DFT results

Formula; Space group; Method; Formation energy [eV atom⁻¹]
SrNb(BO3)2; P-1; DFT-r2SCAN; -2.84
SrRhZn2Ga; P4/mmm, #123; DFT-r2SCAN; -0.43
Nb2Pd8As; Immm; DFT-r2SCAN; -0.34
MgIr; Pm-3m, #221; DFT-r2SCAN; -0.29